{"compound": "CaAg₂S₂", "space_group": "P3̄m1", "method": "DFT-r2SCAN", "calculated band gap [eV]": 1.3}
{"compound": "MnHgBr₂", "space_group": "C2/m", "system": "at the lattice parameters of MnHgCl₂", "method": "DFT-r2SCAN", "calculated band gap [eV]": 1.5}
{"compound": "Ir4P4Se3S", "space_group": "R3", "method": "evGW0@PBEsol", "calculated band gap [eV]": 1.9}
{"compound": "C₂₂H₁₂N₂O₂S", "space_group": "P1̄", "system": "pressure: 1 GPa", "method": "r²SCAN+D3(BJ)", "calculated band gap [eV]": 0.9}